Calculated properties

crystal, space group, system, method, remark, result
low-cristobalite SiO2(101) carrying 4.9 single silanol (≡Si–OH) sites per nm², -, "etch step (*O)3Si(CF3) + HF(g) + H2O(g) → (*O)2SiF(CF3) + *OH + H2O(g) (HF breaking the Si-O back bond, with H2O as the proton's relay), A_cell = 1.63 nm²", RPBE//r2SCAN+rVV10, not checked against measurements, coadsorption energy E_coads of both reactant molecules (negative = bound) -0.79 eV; ΔE_rxn with reactants and products at infinite separation 1.50 eV; reaction energy from separated reactants to separated products at the most favorable site found -0.11 eV
polar orthorhombic Hf0.5Zr0.5O2 with Te substituting for 12.5% of the cations, -, "unstressed, a single quasi-random Hf14Zr14Te4O64 supercell, uniform P reversal in which polar and spacer layers trade places", r2SCAN meta-GGA, the same calculation in r2SCAN+rVV10 missed its lab check; another path to the same state is lower; real films switch at far lower fields, "intrinsic coercive field from max. dE/dP along the path, forward switching 14.5 MV/cm; intrinsic E_c from the steepest slope of the path (backward) 13.0 MV/cm"
amorphous InGaZnO4 film surface with an areal OH density of 6.9/nm², -, "reaction SiMe3(NMe2) → SiMe3* + NMe2* (SiMe3(NMe2) = (dimethylamino)trimethylsilane), 10 Pa gas pressure, 1.16 nm² cell", transition-state theory on r2SCAN+rVV10, this method missed its lab check on sticking probabilities; a lower path may exist; one patch of a glass that a learned potential made; the slab has a lower form; with estimated vibrations, log10 of the pre-exponential factor for the reaction from the adsorbed state in s⁻¹ at 250 °C 11.4; base-10 logarithm of the unimolecular rate constant from the adsorbed state in s⁻¹ at 250 °C 3.6
wurtzite GaN, P63mc, "interstitial N next to interstitial N, charge +2, Cs symmetry, local vibrational mode: the 6th highest of 8 found about its light atoms, mostly of atoms other than the defect's N and N, in a phonon gap", r2SCAN meta-GGA, "its lab check passed, but had no case like this; the defect has a further local mode, which wasn't calculated", harmonic vibrational wavenumber 492 cm^-1; harmonic vibrational wavenumber after double ¹⁴N → ¹⁵N substitution of the defect's two N atoms 490 cm^-1
Ir, Fm-3m, "free-standing 0.84 nm diameter [100] nanowire, 15 atoms per repeat", RPBE on rescaled r2SCAN geometries, not checked against measurements; the relaxation wasn't fully converged, E − E_bulk per atom at 0 K 1.290 eV/atom; effective surface energy γ_eff at 0 K (excess energy per nominal area) 2.99 J m⁻²
the gas-phase addition WOF4 + SiH2Cl2 → W(SiH2ClO)ClF4, -, -, ωB97X-D3(BJ), -, silicon–chlorine distance across the broken bond in the product 3.56 angstrom; Mayer bond order of the broken Si-Cl bond in the product 0.00; d(W–Cl) of the new bond in the product 2.29 angstrom; W–Cl Mayer bond order in the product (new bond) 1.13; d(Si–O) of the new bond in the product 1.66 angstrom; Si–O Mayer bond order in the product (new bond) 0.97
"In-Ga-Zn oxide (amorphous, 1:1:2 metal atomic ratio)", -, "Zn atom (neighbours O at 1.98, 1.99, 2.03, 2.05 and 2.29 Å; nearest metal Ga at 2.81 Å), non-defective cell, melt-quench realization 1", HSE06 ΔSCF on r2SCAN geometries, not checked against measurements; a learned potential made the glass, "Zn 2p chemical shift in binding energy, referenced to the average of all Zn sites in the defect-free film -0.07 eV"
the gas-phase dissociative electron attachment e⁻ + c-Si5H10 → H9Si5 (SMILES [SiH]1[SiH2][SiH2][SiH2][SiH2]1) + H⁻, -, parent molecule: cyclopentasilane, r2SCAN-D4//ωB97X-D3(BJ), not checked against measurements, minimum energy thermochemically required for the reaction at 0 K 2.78 eV
β-Si3N4(0001) with 6.0 Cl and 6.0 NH per nm², -, "recoil ejection of NH from the surface, individual trajectory after a 11.86 eV surface-normal kick toward the vacuum on NH as a whole, linked to the slab by 2 N–Si bonds, its N located 1.88 Å below the uppermost atom, 1.50 nm² cell at 0 K", r2SCAN molecular dynamics, -, atomic-sphere magnetic moment of the NH group at t = 4.51 fs 0.00 Bohr magnetons; atomic-sphere magnetic moment of the NH group at t = 9.86 fs 0.00 Bohr magnetons; atomic-sphere magnetic moment of the NH group at t = 17.16 fs 0.37 Bohr magnetons; atomic-sphere magnetic moment of the NH group at t = 27.68 fs 0.82 Bohr magnetons; atomic-sphere magnetic moment of the NH group at t = 42.75 fs 0.92 Bohr magnetons; atomic-sphere magnetic moment of the NH group at t = 85.84 fs 1.23 Bohr magnetons
borophosphosilicate glass with three B and two P to 14 Si (modelled as Si28B6P4O75), -, "reaction B-O + NH3 → B-NH2 + H-O of one molecule with one B-O bond, at one 1.38 Å bond picked for a low transition state, with the attacked B bonded to 3 O, and the leaving O to 1 B and 1 P at an angle of 140° to the bond, in the product", r2SCAN+rVV10, the glass is a bond-switching model; other bonds change too, distance between the attacked B and the leaving O 3.04 angstrom; B(attacked)–N(molecule) distance 1.41 angstrom; r(N_mol···H_transferred) 3.49 angstrom; distance of the transferred hydrogen atom from the leaving oxygen atom 0.98 angstrom
BiBr3(s), -, "crystalline molecular solid, P21/c symmetry, primitive-cell Z = 4", r2SCAN+rVV10//rev-vdW-DF2, "the same calculation in rev-vdW-DF2 missed its lab check on differences between like compounds; the crystal's bond lengths may be wrong, to judge by measurements; the molecule's bonding changes as it leaves the crystal", "ΔE_sub (static, no vibrations) 129.3 kJ mol⁻¹; heat of sublimation at 298 K 124.4 kJ mol⁻¹"
diamond cubic Si, Fd-3m, "Nb on Si's site, charge 0, spin 1/2, about D2d symmetry, nucleus: Si with 3 Si at 2.34 to 2.35 Å and 1 Nb at 2.51 Å, 2.51 Å from the atom with the most spin, mean of 4 alike", PBEsol on HSE06 geometries, -, local spin population from Voronoi analysis 0.024 electrons
amorphous In-Ga-Zn oxide (In:Ga:Zn = 4:2:3), -, "Zn atom (neighbours O at 1.89, 1.96, 1.99 and 2.03 Å; nearest metal Zn at 2.94 Å), defect-free, quenched sample 6", r2SCAN ΔSCF, not checked against measurements; a learned potential made the glass, "Zn 2p chemical shift in binding energy, referenced to the average of all Zn sites in the defect-free film -0.29 eV"
gaseous YCl2⁺, -, "singlet, cation of: yttrium dichloride", ωB97X-D3(BJ), -, zero-point energy correction 0.060 eV
"aqueous conversion of [MoO2(C6H5O2)2] (distorted octahedral, singlet, ligand bound by 2 phenolic O and 2 phenolic OH, protonated at coordinated phenolic O ×2) to [MoO2(C6H5O2)(C6H6O2)(OH)] (octahedral, singlet, ligand bound by 1 phenolic O and 2 phenolic OH, protonated at coordinated phenolic O ×2 and phenolic O)", -, "balanced by liquid water; ligand, in any protonation state: catecholate", r2SCAN-D4/SMD//B3LYP-D4 with no outer waters, not checked against measurements, standard Gibbs free energy change at 25 °C 18.9 kJ mol⁻¹
monoclinic zirconium dioxide, -, "substitutional Sb impurity at the Zr site (Sb(Zr)), global-minimum configuration found for each charge state", DD-r2SCAN, not checked against measurements, "relaxation volume (charge state +1, electron reservoir at the VBM) -0.6 Å^3; Ω_rel for q = +1 with E_F at the conduction-band minimum -0.3 Å^3; slope of defect formation energy vs. (001) biaxial tensile strain, charge state +1, Fermi level at VBM 139 meV/%; slope of defect formation energy vs. tensile strain, uniaxial stress along [100], charge +1, Fermi level at the valence band edge 41 meV/%"
amorphous WO3 with 4.1 OH/nm² (model of the native oxide on W), -, "reaction SiMe2(NMe2)2 → SiMe2(NMe2)* + NMe2* (SiMe2(NMe2)2 = bis(dimethylamino)dimethylsilane), in-plane cell area 1.46 nm²", r2SCAN+rVV10, not checked against measurements; one patch of a glass that a learned potential made, "reaction energy before product desorption, relative to the separated reactants -1.65 eV"
gas-phase reaction Ru(EtCp)(dmpd) + HF → Ru(dmpd)F + EtCpH, -, "dmpd: 2,4-dimethylpentadienyl", CCSD(T)//PBE0-D3(BJ), not checked against measurements; the saddle lies below the separated products; the barrier from the reactants' complex may be much higher, single-step enthalpy of the transition state relative to separated reactants at 298 K 151.2 kJ mol⁻¹
oxidation of the Si-H bond in the SiGe cluster model SiH2(GeH3)-H by aqueous peracetic acid, -, "3 additional explicit water molecules, 1 M etchant, stepwise oxidation", ωB97M-V/C-PCM//B3LYP-D4, "this method missed its lab check; in ωB97M-V/SMD it lies below a neighboring minimum, so is no barrier from that side", G(TS1) − ΣG(isolated reactants) at 25 °C (Si–O bond formation and 2 H transfers) 89.6 kJ mol⁻¹
rock-salt titanium carbide, -, "(001) surface orientation, [110] transport direction, no grain boundaries, purely diffuse surface scattering", r2SCAN + a Boltzmann size-effect model, not checked against measurements; its bulk resistivity comes from a calculation that missed its lab check, square-wire resistivity at 295 K and 5 nm linewidth 59.1 μΩ-cm; square-wire resistivity at 295 K and 10 nm linewidth 35.6 μΩ-cm; square-wire resistivity at 295 K and 20 nm linewidth 23.4 μΩ-cm
amorphous In-Ga-Zn oxide (In:Ga:Zn = 1:3:6), -, "Zn atom (bonded to 4 O; 3.15 Å from the defect) at an O vacancy (charge +2; the missing O was bonded to 1 In and 2 Zn; nearest metals In at 2.3 Å, Zn at 2.6 Å, Zn at 2.9 Å, Zn at 2.9 Å and Zn at 3.1 Å)", r2SCAN meta-GGA, "not checked against measurements; a learned potential made the glass; without the cell's charged background, about 0.2 eV higher per unit of positive charge; with the core hole its sign may differ", initial-state ΔBE(Zn 1s) vs. the Zn mean in the defect-free film 0.28 eV; initial-state Zn 1s core-level binding energy shift relative to the same atom in the defect-free structure 0.10 eV
interstitial H at the coincidence interface of C54 TiSi2(001) with Ti-terminated TiN(111), -, "one solute atom per 1.38 nm², matched at 7:19 surface cells, rotated by 4.2°, TiN strained by -3.1% and -3.6%, with a the shortest axis and c the longest", r2SCAN meta-GGA, "not checked against measurements; an idealized interface, with no sites tried inside the TiN; may not be fully relaxed; the host has moments that may be an artifact; the interface was relaxed in a higher electronic state; the conductor would break within itself first", energy to move a solute from an interstitial site in bulk TiSi2 to the TiSi2 fracture surface (negative if bound) -0.78 eV
InP (indium phosphide), "F-43m, no. 216", "tensile axis ∥ [210], all other σ_ij = 0", HSE06 on r2SCAN geometries, "the same calculation in r2SCAN missed its lab check; a rough estimate, from a coarse k-mesh", "ideal strength in tension, estimated at the strain where the r2SCAN stress peaks 14.7 GPa"
fluorinated β-Ga2O3(010) with 11.6 F/nm², -, "reaction Ga(NMe2)* + 2 F* → Ga vacancy + GaF2(NMe2)(g) at a top Ga atom (originally bonded to 3 F and 2 O), 1.37 nm² slab cell", ωB97M-V//r2SCAN+rVV10, "not checked against measurements; the surface is metastable, as it has a lower form", energy change on desorption of the etch product 5.66 eV
gaseous CHF2CF2CH2F, -, "name: 1,1,2,2,3-pentafluoropropane", B2GP-PLYP-D3(BJ)//ωB97X-D3(BJ), not checked against measurements; the ion is at best metastable, "electron affinity (adiabatic, anion in loosely held pieces) 0.08 eV"
electron-attachment-induced cleavage of vapor-phase CrOBr2 into neutral CrBr2 and the atomic oxygen anion, -, -, PBE0-D3(BJ)//ωB97X-D3(BJ), not checked against measurements, minimum energy thermochemically required for the reaction at 0 K 3.05 eV
cubic boron arsenide, -, "substitutional Cl impurity at the As site (Cl(As)), charge state 0, 2 unpaired spins, defect concentration 1e20 cm⁻³", HSE06 (partly with r2SCAN force constants) + T-matrix and Boltzmann transport, "the same calculation in r2SCAN missed its lab check; leaves out scattering by the defect's spin or reorientation; from a small supercell, whose images affect the defect strongly", mode-averaged phonon-defect scattering rate at ν = 1.5 THz 0.68 ns⁻¹; mode-averaged phonon-defect scattering rate at ν = 2 THz 2.4 ns⁻¹; mode-averaged phonon-defect scattering rate at ν = 3 THz 18 ns⁻¹; mode-averaged phonon-defect scattering rate at ν = 4 THz 83 ns⁻¹; mode-averaged phonon-defect scattering rate at ν = 6 THz 61 ns⁻¹; mode-averaged phonon-defect scattering rate at ν = 8 THz 54 ns⁻¹
Rh(CO)2⁻ formation by electron attachment to gas-phase RhH(CO)2 with loss of a neutral hydrogen atom, -, -, PBE0-D3(BJ)//ωB97X-D3(BJ), not checked against measurements, minimum energy thermochemically required for the reaction at 0 K 0.77 eV
"1H-WSe2 monolayer, free-standing, with one top-side Se point vacancy and one Ta atom", -, "at its adsorption site for approach from above, sheet supercell of 80 atoms", HSE06+rVV10 on r2SCAN+rVV10 geometries, -, "energy of the highest occupied state referenced to the atom-side vacuum level -4.29 eV; absolute LUMO level on the vacuum scale, atom side -3.38 eV"
O–H⁺ bonded proton at the (100)-plane 180° domain wall in Pca2₁ orthorhombic Hf0.5Zr0.5O2, -, "tetragonal mode preserved across the wall, polar layers in registry, layered cation order along c, q = +1, defect at (0.25, 0.75, 0.25) in the nonpolar parent cell, 3-fold coordinated O site, one defect per 51 Å² of wall, wall motion with O remaining in its cation tetrahedron", LDA on r2SCAN+rVV10 geometries, "not checked against measurements; the fixed cell favours places midway through a step; depends on the cell's width; a lower path may be missing; uncorrected for its images' field, which can attract the wall", "energy barrier for the DW to step through the point defect, easy direction of motion 0.529 eV; harder-direction activation barrier for a domain-wall step across the defect 0.544 eV; overall barrier to wall passage through the defect, lower-barrier direction 0.531 eV; overall energy barrier for the domain wall to pass the defect, harder direction 0.544 eV"
amorphous gallium-zinc oxide (2:1 Ga:Zn), -, "O atom (bonded to 3 Ga; 2.67 Å from the defect) at an O vacancy holding one H (charge -1; as H on metal; the missing O was bonded to 2 Ga and 2 Zn; nearest metals Ga at 1.1 Å, Ga at 1.7 Å, Zn at 2.5 Å, Ga at 3.2 Å and Zn at 3.4 Å)", HSE06 on r2SCAN geometries, "such values missed their lab check; a learned potential made the glass; metals trap two of the electrons, and in HSE06 such forms are almost never as stable as charge +1; includes a lasting rearrangement of the glass", ¹⁷O quadrupolar coupling constant C_Q 6.35 MHz
clean tungsten (110) surface, -, "SiH3(NSi2H6) adsorbed on a full inhibitor layer of (dimethylamino)trimethylsilane (bound by SiMe3(NMe2) → SiC5H14N* + ½ H2; 2.0 per nm²), less one molecule per cell,, in-plane cell area 1.48 nm²", r2SCAN+rVV10, not checked against measurements, "molecular E_ads, negative for exothermic adsorption -6.86 eV"